Simulation summary

According to rVV10, a neutral Se-on-Pt antisite defect (SePt) (site 3 of 4) in Pt$_{2}$Se$_{3}$Te (space group P3m1) (pure-element reservoirs, 36-atom supercell) has a defect formation energy of 1.44 eV. According to PET-OMat-S+D3(BJ) (machine-learned potential), Sn$_{2}$TeSe$_{6}$ (space group C2/m) has a mean atomic volume of 26.1 Å3/atom. According to DFT (PBEsol), a (11$\bar{2}$0) slab of HfTaVC$_{2}$ (space group R3m) (7.8 Å thick film) has a N(E) within ~0.2 eV of E$_{F}$ of 0.585 states/eV per atom. At the r2SCAN+rVV10 level, the (110) surface of V2Al3 (space group P4/m) (8.5 Å film) shows a calculated bandgap energy of 0.00 eV. According to HSE12, a (001) slab of Sr$_{4}$O$_{3}$F$_{2}$ (space group C2/m) (15.3 Å thick film) has an E$_{vac}$ − E$_{CBM}$ of 0.88 eV. According to DFT (r2SCAN), a neutral Te monovacancy (VTe) (site 3 of 5) in Cd$_{2}$Hg$_{4}$STe$_{5}$ (space group P3m1) (36 atoms per supercell) has an average outward relaxation of the first-neighbor shell around the defect of -0.472 angstrom and a largest host-atom relaxation distance of 0.903 angstrom. According to DFT (r2SCAN), Nb2PdAl3 (space group P63/mmc) has a lattice parameter along the a axis of 5.207 angstrom and a unit-cell edge length c of 7.957 angstrom. According to hybrid DFT (HSE06), a (10-11) film of Ba$_{4}$Au$_{3}$ (≈9 Å thick, Ba → Ca substitution at the outermost Ba sites) has a work function Φ of 2.67 eV. At the hybrid DFT (HSE06) level, a Hf-for-La substitution (HfLa) (next to 4 La and 12 Pt) in La$_{3}$YPt$_{8}$ (space group Cm) (1 in every 9 substituted) (remark: doubtful: it includes the strain energy of another functional's geometry) shows an energy of substitution of 1.54 eV. According to N12-SX, a (11$\bar{2}$0) slab of InAl$_{2}$NAs$_{2}$ (space group P3m1) (7.7 Å thick film) has an E$_{vac}$ − E$_{CBM}$ of 3.88 eV. According to DFT (r2SCAN), the (10-10) surface of LiLaAg2P2 (space group P-3m1) (14.8 Å film) has an ionization energy of 4.62 eV. According to HSE12s, a (001) slab of VGe$_{2}$O$_{6}$ (space group C2/c) (7.8 Å thick film) (remark: doubtful: this k-mesh is coarse for a metal) has a work function Φ of 7.19 eV. According to DFT (PBEsol), a Si-for-P substitution (SiP) (site 2 of 3) in Ga$_{4}$NP$_{3}$ (space group R3m) (1 in every 12 substituted) has an energy of substitution of 1.66 eV. According to hybrid DFT (HSE06), a C-for-O substitution (CO) (3-fold site) in M-yttrium tantalate (6.25% C-doped) has a lattice parameter along the a axis of 7.050 angstrom, a b of 11.01 angstrom, a unit-cell edge length c of 5.072 angstrom, a mean separation between the doped site and its nearest neighbour (NN) of 2.107 angstrom and a relative change in volume per atom of 0.866 %. According to DFT (PBEsol), a Ge-for-Al substitution (GeAl) in CuGa$_{4}$Al (space group I4/mcm) (1 in every 4 substituted) has a N(E) within ~0.4 eV of E$_{F}$ of 0.332 states/eV per atom. At the SCAN level, Zr$_{3}$O$_{2}$ (space group R$\bar{3}$c) (remark: doubtful: it includes the strain energy of another functional's geometry) shows a formation enthalpy of -2.36 eV atom⁻¹. At the DFT (r2SCAN) level, WRh3 (space group I4/mmm) shows a formation enthalpy of -0.24 eV atom⁻¹. According to hybrid DFT (HSE06), a neutral Ag monovacancy (VAg) in Ca$_{4}$PdAu$_{2}$Ag (space group R$\bar{3}$m) (pure-element reservoirs, 32-atom supercell) (remark: doubtful: it includes the strain energy of another functional's geometry) has a defect formation energy of 0.38 eV. According to rVV10, As$_{2}$O$_{3}$ (arsenic trioxide) (space group C2) has a calculated largest gap near E$_{F}$ of 3.235 eV and a calculated E$_{LUMO}$ − E$_{HOMO}$ of 3.235 eV. When As2O3 (phase not stated) is measured, the band gap is 4.0 eV (approximate value). At the DFT (PBEsol) level, Ca$_{4}$Zn$_{2}$N$_{2}$BiSb (space group I4/mmm) shows a N(E) within ~0.4 eV of E$_{F}$ of 0.127 states/eV per atom, an alloy formation enthalpy from the P4/mmm parent compounds Ca$_{2}$ZnNSb and Ca$_{2}$ZnNBi of 0.746 meV atom⁻¹, a shear modulus (VRH average) of 46.71 GPa, a Hill-averaged Young's modulus of 114.2 GPa, a ν$_{VRH}$ of 0.222 and a polycrystalline longitudinal elastic wave velocity v$_{l}$ of 4.905 km s⁻¹. At the SCAN+rVV10 level, Rb$_{2}$ScAlF$_{4}$Cl$_{4}$ (space group I4/mmm) shows a formation enthalpy of -3.09 eV atom⁻¹. At the DFT (r2SCAN) level, a (10$\bar{1}$0) slab of α-uranium trioxide (space group P$\bar{3}$m1) (9.8 Å thick film) shows a specific surface energy of 0.74 J/m2. According to HISS, a Fe-for-Ni substitution (FeNi) in Sc$_{3}$NiZn$_{2}$ (space group C2/m) (1 in every 4 substituted) has a N(E) within ~0.4 eV of E$_{F}$ of 0.448 states/eV per atom. At the DFT (r2SCAN) level, Ag$_{8}$Al$_{3}$ (space group C2/m) shows a lattice parameter along the a axis of 9.202 angstrom, a b of 3.893 angstrom and a unit-cell edge length c of 10.57 angstrom. At the PET-MAD-S 1.6+D3(BJ) (machine-learned potential) level, a (110) slab of MgCd$_{2}$Te$_{3}$ (space group Cmc2$_{1}$) (13.5 Å thick film) shows a specific surface energy of 0.40 J/m2. According to rev-vdW-DF2, a neutral S monovacancy (VS) (site 5 of 5) in Hf$_{2}$Sn$_{3}$S$_{10}$ (space group P$\bar{3}$m1) (pure-element reservoirs, 45-atom supercell) (remark: doubtful: it includes the strain energy of another functional's geometry) has a defect formation energy of 1.44 eV. At the SCAN level, NaSr3PbB3N6 (space group R-3m) (remark: doubtful: it includes the strain energy of another functional's geometry) shows an alloy formation enthalpy from the Im$\bar{3}$m parent compounds NaSr$_{4}$B$_{3}$N$_{6}$ and NaPb$_{4}$B$_{3}$N$_{6}$ of -8.763 meV atom⁻¹. At the DFT (PBEsol) level, a (110) slab of Cs$_{2}$Rh$_{2}$NiS$_{4}$ (space group Fmmm) (7.6 Å thick film) shows a N(E) within ~0.2 eV of E$_{F}$ of 0.839 states/eV per atom, a spin polarization P close to the Fermi level of 11.33 % and a maximum site-projected spin moment of 0.488 Bohr magnetons. According to hybrid DFT (HSE06), a (010) slab of CuPS (space group Pnma) (5.3 Å thick film) has an ionization energy of 5.47 eV. At the DFT (PBEsol) level, a neutral S-on-Se antisite defect (SSe) (site 1 of 3) in Pb$_{8}$Sn$_{2}$S$_{5}$Se$_{5}$ (space group P$\bar{1}$) (40 atoms per supercell) shows an average outward relaxation of the first-neighbor shell around the defect of -0.055 angstrom and a largest host-atom relaxation distance of 0.059 angstrom. According to hybrid DFT (HSE06), a Hf-for-Y substitution (HfY) in YZnNiGe$_{2}$ (space group I$\bar{4}$m2) (1 in every 5 substituted) has an energy of substitution of 1.73 eV. At the DFT (PBEsol) level, a (110) slab of Ga$_{2}$Si$_{2}$O$_{7}$ (space group C2/m) (4.8 Å thick film) shows a specific surface energy of 0.73 J/m2.